1. MnPS3 (space group R-3, #148), temp. 600 K: r²SCAN+rVV10 median mean free path of heat-carrying phonons 21 nm, median group velocity v_g of the heat carriers 3.2 km/s, median heat-carrier lifetime 6.0 ps
2. Ni(ClO4)2 (space group R-3, #148): r²SCAN+rVV10 (remark: without LO-TO splitting) maximum zone-center phonon frequency (no LO-TO splitting) 1312 cm^-1
3. Rb3Cr(OH)6 (space group R-3c, #167): r²SCAN+U (remark: has imaginary modes) maximum phonon frequency 3788 cm^-1, highest long-wavelength LO phonon frequency ω_LO 3788 cm^-1
4. MgAs4 (space group P4_12_12, #92), temp. 600 K: DFT (r2SCAN) phononic part of the thermal conductivity for heat flow along the crystallographic a axis 1.6 W m⁻¹ K⁻¹, lattice thermal conductivity κ_l in the b direction 1.6 W m⁻¹ K⁻¹, κ_lat (c axis) 1.3 W m⁻¹ K⁻¹